A (110) slab of Fe$_2$Pt$_3$Ni (#123) (film thickness 7.6 Å) was studied in SevenNet-l3i5 (machine-learned potential), where its surface energy γ equals 1.98 J/m^2.

A (010) slab of Sc$_6$Ir$_5$Pt (#65) (film thickness 6.6 Å) was studied in HISS, where its computed energy band gap equals 0.00 eV.

Within r2SCAN+rVV10, the (11-20) surface of V4ZnGeC2 (P-6m2) (5.9 Å film) is found to have a surface energy γ of 2.87 J/m^2.

Within PBEsol, a (11$\bar{2}$0) slab of wurtzite MnTe (#186) (film thickness 8.9 Å) (remark: not the ground state; doubtful) is found to have a mean density of states in a window of roughly ±0.2 eV centred on E$_F$ of 0.431 states/eV per atom.

Within HSEsol, a freestanding sheet of LaHBr$_2$ (#194) (1 monolayer) is found to have a computed energy band gap of 5.05 eV.

A substitutional F impurity at the C site in HfRu$_3$C (#221) (sublattice concentration 1/8) was studied in r²SCAN, where its mean density of states in a window of roughly ±0.4 eV centred on E$_F$ equals 0.526 states/eV per atom.

Within r²SCAN, a (10$\bar{1}$0) slab of Ti$_2$TaRu$_6$Al$_3$ (#164) (film thickness 11.1 Å) is found to have a mean NN distance of 2.547 angstrom, a z$_{max}$ − z$_{min}$ of the slab's atomic positions of 9.811 angstrom and a minimum atomic pair distance r$_{min}$ of 2.391 angstrom.

Within optB88-vdW, a (110)-oriented film of ScHfZn$_2$ (~9 Å thick) is found to have a mean density of states in a window of roughly ±0.2 eV centred on E$_F$ of 1.006 states/eV per atom.